Calculated properties

With r2SCAN, we obtain for an O atom (of a hydroxyl; neighbours Zn at 2.01 Å (which has 3 O), In at 2.12 Å (5 O), In at 2.62 Å (7 O); H at 0.993 Å; 0.99 Å from the defect) at an O vacancy holding two H (charge +2; as one H on metal and a hydroxyl; the missing O was bonded to 1 In and 3 Zn; nearest metals Zn at 1.9 Å, Zn at 2.0 Å, In at 2.2 Å, Zn at 2.2 Å and Zn at 2.8 Å) in amorphous In-Zn oxide (In:Zn = 1:2) (remark: such values missed their lab check; a learned potential made the glass; the sign means little, as η is near 1) a nuclear quadrupole coupling constant C_Q of ¹⁷O of 4.69 MHz and an electric-field-gradient (EFG) asymmetry η of 0.92.

With LAK on r2SCAN geometries, we obtain for an O atom (bonded to 2 Ga and 1 Zn at 1.83 to 2.01 Å) in amorphous Ga-Zn oxide (Ga:Zn = 1:1) (defect-free, quenched sample 4) (remark: such values missed their lab check; a learned potential made the glass) a nuclear quadrupole coupling constant C_Q of ¹⁷O of 3.55 MHz.

Calculations on an O atom (bonded to 3 In and 1 Zn; 2.77 Å from the defect) at interstitial H (charge -1; as H on metal; nearest metals Zn at 1.9 Å, In at 1.9 Å, In at 2.1 Å, In at 3.1 Å and In at 3.2 Å) in amorphous oxide with a metal composition of In:Ga:Zn = 3:1:1 with r2SCAN (remark: such values missed their lab check; a learned potential made the glass; usually not the lowest form at this charge; includes a lasting rearrangement of the glass) yield a nuclear quadrupole coupling constant C_Q of ¹⁷O of 2.67 MHz and an electric-field-gradient (EFG) asymmetry η of 0.56.

With r2SCAN, we obtain for an O atom (bonded to 2 In and 1 Ga; 2.69 Å from the defect) at interstitial H (charge -1; as a hydroxyl; nearest metals Ga at 2.4 Å, Ga at 2.5 Å, In at 2.6 Å, Ga at 2.7 Å and In at 2.9 Å) in amorphous oxide with a metal composition of In:Ga:Zn = 2:3:1 (remark: such values missed their lab check; a learned potential made the glass; it may ionize in a larger cell; metals trap two of the electrons, and in HSE06 such forms are almost never as stable as charge +1) a nuclear quadrupole coupling constant C_Q of ¹⁷O of 5.33 MHz and an electric-field-gradient (EFG) asymmetry η of 0.59.

With HSE06 on r2SCAN geometries, we obtain for an O atom (bonded to 3 Ga; 2.44 Å from the defect) at an O vacancy with one H 2.2 Å away (charge -1; as H on metal; the missing O was bonded to 3 Ga; the metals nearest to the vacant site are Ga at 1.5 Å, Ga at 1.6 Å, Ga at 2.2 Å, In at 3.2 Å and Ga at 3.4 Å) in amorphous In-Ga-O with In:Ga = 1:5 (remark: such values missed their lab check; a learned potential made the glass; metals trap two of the electrons, and in HSE06 such forms are almost never as stable as charge +1) a nuclear quadrupole coupling constant C_Q of ¹⁷O of 6.92 MHz.

Calculations on an O atom (bonded to 3 Ga; 3.24 Å from the defect) at interstitial H (charge -1; as a hydroxyl; nearest metals Ga at 2.3 Å, Ga at 2.5 Å, Ga at 2.5 Å, Zn at 3.0 Å and Zn at 3.5 Å) in amorphous Ga-Zn-O with Ga:Zn = 1:2 with HSE06 on r2SCAN geometries (remark: such values missed their lab check; a learned potential made the glass; metals trap two of the electrons, and in HSE06 such forms are almost never as stable as charge +1) yield a nuclear quadrupole coupling constant C_Q of ¹⁷O of 6.29 MHz.

Calculations on an O atom (of a hydroxyl; neighbours Ga at 1.96 Å (which has 5 O), Ga at 1.97 Å (5 O); H at 1.005 Å; 1.01 Å from the defect) at interstitial H (charge +1; as a hydroxyl; nearest metals Ga at 2.3 Å, Ga at 2.4 Å, Ga at 2.5 Å, Ga at 2.6 Å and Ga at 3.4 Å) in amorphous Ga-Zn-O with Ga:Zn = 5:1 with LAK on r2SCAN geometries (remark: such values missed their lab check; a learned potential made the glass; includes a lasting rearrangement of the glass) yield a nuclear quadrupole coupling constant C_Q of ¹⁷O of 7.20 MHz and an electric-field-gradient (EFG) asymmetry η of 0.22.

Calculations on an O atom (bonded to 1 Ga and 2 Zn; 3.30 Å from the defect) at an O vacancy holding two H (charge 0; as two H on metals; the missing O was bonded to 4 Zn; nearest metals Zn at 1.8 Å, Zn at 2.1 Å, Zn at 2.4 Å, Zn at 2.8 Å and Ga at 3.4 Å) in amorphous oxide with a metal composition of In:Ga:Zn = 1:3:6 with LAK on r2SCAN geometries (remark: such values missed their lab check; a learned potential made the glass) yield a nuclear quadrupole coupling constant C_Q of ¹⁷O of 4.73 MHz.

With LAK on r2SCAN geometries, we obtain for an O atom (bonded to 3 Ga at 1.88 to 1.94 Å) (the lower in coupling of 2 such) in amorphous Ga2O3 (defect-free, quenched sample 7) (remark: such values missed their lab check; a learned potential made the glass) a nuclear quadrupole coupling constant C_Q of ¹⁷O of 5.75 MHz.

Calculations on an O atom (bonded to 2 Ga and 1 Zn; 1.91 Å from the defect) at interstitial H (charge -1; as a hydroxyl; nearest metals Zn at 2.3 Å, Zn at 2.4 Å, Ga at 2.6 Å, Zn at 2.8 Å and Ga at 3.1 Å) in amorphous oxide with a metal composition of In:Ga:Zn = 1:2:1 with HSE06 on r2SCAN geometries (remark: such values missed their lab check; a learned potential made the glass; metals trap two of the electrons, and in HSE06 such forms are almost never as stable as charge +1) yield a nuclear quadrupole coupling constant C_Q of ¹⁷O of -4.14 MHz.

With r2SCAN, we obtain for an O atom (bonded to 2 In and 2 Zn; 2.68 Å from the defect) at an O vacancy with one H 4.2 Å away (charge -1; as H on metal; the missing O was bonded to 2 In, 1 Ga and 1 Zn; the metals nearest to the vacant site are In at 1.6 Å, In at 2.0 Å, Zn at 2.2 Å, Ga at 3.3 Å and Ga at 3.4 Å) in InGaZnO4 with an amorphous structure (remark: such values missed their lab check; a learned potential made the glass; metals trap two of the electrons, and in HSE06 such forms are almost never as stable as charge +1; the sign means little, as η is near 1) a nuclear quadrupole coupling constant C_Q of ¹⁷O of -2.50 MHz and an electric-field-gradient (EFG) asymmetry η of 1.

With HSE06 on r2SCAN geometries, we obtain for an O atom (bonded to 4 In; 3.72 Å from the defect) at an O vacancy (charge 0; the missing O was bonded to 3 In and 1 Zn; nearest metals In at 2.0 Å, In at 2.2 Å, In at 2.5 Å, Zn at 3.3 Å and In at 3.5 Å) in amorphous In-Zn-O with In:Zn = 5:1 (remark: such values missed their lab check; a learned potential made the glass; it may ionize in a larger cell) a nuclear quadrupole coupling constant C_Q of ¹⁷O of -2.32 MHz.

With r2SCAN, we obtain for an O atom (bonded to 1 In and 2 Ga; 2.62 Å from the defect) at an O vacancy holding two H (charge 0; as two H on metals; the missing O was bonded to 1 In and 2 Ga; nearest metals Ga at 2.0 Å, Ga at 2.1 Å, In at 2.4 Å, In at 2.9 Å and Ga at 3.6 Å) in amorphous In-Ga-O with In:Ga = 2:1 (remark: such values missed their lab check; a learned potential made the glass) a nuclear quadrupole coupling constant C_Q of ¹⁷O of 5.98 MHz and an electric-field-gradient (EFG) asymmetry η of 0.12.

Calculations on an O atom (bonded to 1 In and 2 Zn; 2.89 Å from the defect) at interstitial H (charge +1; as a hydroxyl; nearest metals Zn at 2.5 Å, Zn at 2.5 Å, In at 2.7 Å, In at 2.7 Å and In at 2.7 Å) in amorphous In-Ga-Zn oxide (In:Ga:Zn = 1:1:2) with HSE06 on r2SCAN geometries (remark: such values missed their lab check; a learned potential made the glass; includes a lasting rearrangement of the glass) yield a nuclear quadrupole coupling constant C_Q of ¹⁷O of 5.71 MHz.

With LAK on r2SCAN geometries, we obtain for an O atom (bonded to 2 In and 1 Zn; 2.91 Å from the defect) at an O vacancy holding one H (charge +1; as H on metal; the missing O was bonded to 3 In; nearest metals In at 2.1 Å, In at 2.2 Å, In at 2.5 Å, Zn at 3.1 Å and Zn at 3.1 Å) in amorphous In-Zn-O with In:Zn = 2:1 (remark: such values missed their lab check; a learned potential made the glass) a nuclear quadrupole coupling constant C_Q of ¹⁷O of 2.86 MHz.

Calculations on an O atom (bonded to 1 In and 3 Zn; 3.14 Å from the defect) at an O vacancy (charge 0; the missing O was bonded to 3 In and 1 Zn; nearest metals Zn at 1.6 Å, In at 2.0 Å, In at 2.0 Å, In at 2.9 Å and In at 3.1 Å) in amorphous In-Zn oxide (In:Zn = 1:1) with r2SCAN (remark: such values missed their lab check; a learned potential made the glass) yield a nuclear quadrupole coupling constant C_Q of ¹⁷O of -1.33 MHz and an electric-field-gradient (EFG) asymmetry η of 0.05.

With LAK on r2SCAN geometries, we obtain for an O atom (bonded to 4 In at 2.12 to 2.36 Å) in In2O3 with an amorphous structure (pristine, quenched model 6) (remark: such values missed their lab check; a learned potential made the glass) a nuclear quadrupole coupling constant C_Q of ¹⁷O of 1.57 MHz.

With LAK on r2SCAN geometries, we obtain for an O atom (bonded to 1 In and 2 Ga; 3.72 Å from the defect) at interstitial H (charge +1; as a hydroxyl; nearest metals Ga at 2.4 Å, Zn at 2.5 Å, In at 2.6 Å, In at 2.8 Å and Zn at 3.4 Å) in amorphous oxide with a metal composition of In:Ga:Zn = 1:4:1 (remark: such values missed their lab check; a learned potential made the glass) a nuclear quadrupole coupling constant C_Q of ¹⁷O of 5.63 MHz.

Calculations on an O atom (bonded to 2 Ga and 1 Zn; 2.78 Å from the defect) at an O vacancy holding two H (charge +2; as one H on metal and a hydroxyl; the missing O was bonded to 2 Ga and 1 Zn; nearest metals Zn at 1.7 Å, Ga at 1.8 Å, Ga at 3.1 Å, Ga at 3.3 Å and Ga at 3.3 Å) in amorphous Ga-Zn-O with Ga:Zn = 2:1 with LAK on r2SCAN geometries (remark: such values missed their lab check; a learned potential made the glass; includes a lasting rearrangement of the glass) yield a nuclear quadrupole coupling constant C_Q of ¹⁷O of 5.46 MHz.

Calculations on an O atom (bonded to 3 In; 3.61 Å from the defect) at an O vacancy with one H 2.6 Å away (charge -1; as H on metal; the missing O was bonded to 3 In; the metals nearest to the vacant site are In at 1.6 Å, In at 2.2 Å, In at 2.5 Å, In at 2.8 Å and Ga at 3.0 Å) in amorphous In-Ga-O with In:Ga = 3:1 with r2SCAN (remark: such values missed their lab check; a learned potential made the glass; it may ionize in a larger cell; metals trap two of the electrons, and in HSE06 such forms are almost never as stable as charge +1) yield a nuclear quadrupole coupling constant C_Q of ¹⁷O of 4.43 MHz and an electric-field-gradient (EFG) asymmetry η of 0.47.

Calculations on an O atom (neighbours Ga at 1.86 Å (which has 4 O), Ga at 1.88 Å (4 O), Ga at 1.96 Å (5 O); 2.95 Å from the defect) at an O vacancy holding one H (charge -1; as H on metal; the missing O was bonded to 3 Ga; nearest metals Ga at 1.9 Å, Ga at 2.1 Å, Ga at 2.4 Å, Ga at 2.7 Å and Ga at 3.4 Å) in amorphous In-Ga-O with In:Ga = 1:2 with HSE06 on r2SCAN geometries (remark: such values missed their lab check; a learned potential made the glass; it may ionize in a larger cell; metals trap two of the electrons, and in HSE06 such forms are almost never as stable as charge +1) yield a nuclear quadrupole coupling constant C_Q of ¹⁷O of 6.45 MHz and an electric-field-gradient (EFG) asymmetry η of 0.63.

With HSE06 on r2SCAN geometries, we obtain for an O atom (bonded to 1 Ga and 3 Zn; 3.74 Å from the defect) at interstitial H (charge -1; as a hydroxyl; nearest metals Zn at 2.4 Å, Zn at 2.5 Å, Zn at 2.5 Å, Zn at 2.6 Å and Ga at 2.8 Å) in amorphous Ga-Zn oxide (Ga:Zn = 1:5) (remark: such values missed their lab check; a learned potential made the glass; metals trap two of the electrons, and in HSE06 such forms are almost never as stable as charge +1; includes a lasting rearrangement of the glass) a nuclear quadrupole coupling constant C_Q of ¹⁷O of -1.98 MHz.

Calculations on an O atom (bonded to 1 In and 2 Ga; 2.53 Å from the defect) at interstitial H (charge +1; as a hydroxyl; nearest metals In at 2.7 Å, In at 2.7 Å, In at 2.8 Å, Ga at 3.0 Å and Ga at 3.4 Å) in amorphous In-Ga-O with In:Ga = 1:1 with LAK on r2SCAN geometries (remark: such values missed their lab check; a learned potential made the glass) yield a nuclear quadrupole coupling constant C_Q of ¹⁷O of 5.43 MHz.

With r2SCAN with semicore states, we obtain for an O atom (bonded to 1 In and 3 Zn at 1.95 to 2.11 Å) in amorphous In-Zn-O with In:Zn = 1:5 (pristine, quenched model 6) (remark: such values missed their lab check; a learned potential made the glass) a nuclear quadrupole coupling constant C_Q of ¹⁷O of -2.71 MHz.

Calculations on an O atom (bonded to 3 In and 1 Zn; 3.48 Å from the defect) at interstitial H (charge -1; as a hydroxyl; nearest metals Zn at 2.6 Å, In at 2.7 Å, Ga at 2.8 Å, In at 2.9 Å and In at 2.9 Å) in amorphous oxide with a metal composition of In:Ga:Zn = 5:1:6 with LAK on r2SCAN geometries (remark: such values missed their lab check; a learned potential made the glass; it may ionize in a larger cell; metals trap two of the electrons, and in HSE06 such forms are almost never as stable as charge +1; the sign means little, as η is near 1) yield a nuclear quadrupole coupling constant C_Q of ¹⁷O of -1.82 MHz.

With r2SCAN, we obtain for an O atom (bonded to 1 In and 3 Zn; 3.54 Å from the defect) at interstitial H (charge +1; as a hydroxyl; nearest metals Zn at 2.4 Å, Zn at 2.5 Å, In at 2.6 Å, In at 2.7 Å and In at 2.7 Å) in amorphous In-Zn-O with In:Zn = 1:3 (remark: such values missed their lab check; a learned potential made the glass) a nuclear quadrupole coupling constant C_Q of ¹⁷O of -1.24 MHz and an electric-field-gradient (EFG) asymmetry η of 0.71.

Calculations on an O atom (bonded to 3 In; 3.55 Å from the defect) at interstitial H (charge -1; as a hydroxyl; nearest metals Zn at 2.4 Å, Ga at 2.4 Å, Ga at 2.5 Å, Ga at 2.7 Å and In at 2.9 Å) in amorphous oxide with a metal composition of In:Ga:Zn = 3:2:1 with r2SCAN (remark: such values missed their lab check; a learned potential made the glass; metals trap two of the electrons, and in HSE06 such forms are almost never as stable as charge +1; includes a lasting rearrangement of the glass) yield a nuclear quadrupole coupling constant C_Q of ¹⁷O of 3.85 MHz and an electric-field-gradient (EFG) asymmetry η of 0.39.